Computed values

Q: What does PBEsol ΔSCF on r2SCAN+rVV10 geometries give for a Cl atom (bonded to Al) of intact adsorbed AlMe2Cl on α-cristobalite SiO2(101) surface with 4.9 F atoms per nm² (surface coverage 0.61 nm⁻²) (remark: its lab check passed, but had no case like this)?
A: The binding energy E_b of the chlorine 2p3/2 level with respect to the vacuum level of the surface without adsorbates (calibrated to one measured line) is 204.56 eV.

Q: What does LAK ΔSCF on r2SCAN geometries give for non-crystalline In–Ga–Zn oxide with [In]:[Ga]:[Zn] = 10:1:1 (quenched structure 2, no defects) (remark: such values missed their lab check; a learned potential made the glass)?
A: The offset of the average oxygen 1s minus indium 3d binding-energy difference from the crystalline In2O3 value is -0.14 eV, the average O 1s − Ga 2p core-level binding energy difference minus that of crystalline β-Ga2O3 is -0.52 eV and the offset of the average oxygen 1s minus zinc 2p binding-energy difference from the crystalline ZnO value is -0.64 eV.

Q: What does transition-state theory on r2SCAN+rVV10 give for the reaction HfCl4 → HfCl3* + Cl* at a full inhibitor layer of trimethoxy(propyl)silane (bound by Si(nPr)(OMe)3 → SiC5H13O2* + CH2O* + ½ H2; 2.0 per nm²) on pristine W(110) (in-plane cell area 1.48 nm², pressure of the gas 10 Pa) (remark: not checked against measurements; a lower path may exist; from a constrained structure, not a true saddle; the inhibitors move aside, over an unknown barrier; the product can fall back, so it assumes a further step that takes 1 s; the top may be a constrained point on the way into the layer; with estimated vibrations)?
A: The log10(r_net / s⁻¹) per site at 150 °C, competing reactions neglected is -6.8, the log10(r_net / s⁻¹) per site at 250 °C, competing reactions neglected is -5.5 and the log10(r_net / s⁻¹) per site at 350 °C, competing reactions neglected is -4.6.

Q: What does DFT-r2SCAN give for an O atom (bonded to 1 In, 1 Ga and 1 Zn; to 2 In and 1 Zn without the defect; 1.66 Å from the defect) at an O vacancy (charge +2; the missing O was bonded to 1 In, 1 Ga and 1 Zn; nearest metals Ga at 2.1 Å, In at 2.4 Å, Zn at 2.4 Å, Zn at 2.8 Å and In at 3.2 Å) in low-density a-InGaZnO4 model with ρ = 5.24 g·cm⁻³ (remark: not checked against measurements; a learned potential made the glass; without the cell's charged background, about 0.2 eV higher per unit of positive charge; with the core hole its sign may differ)?
A: The initial-state oxygen 1s core-electron binding energy minus its mean value in the film without defects is 0.00 eV and the O 1s binding energy shift in the initial-state approximation, relative to the same atom without the defect is 0.18 eV.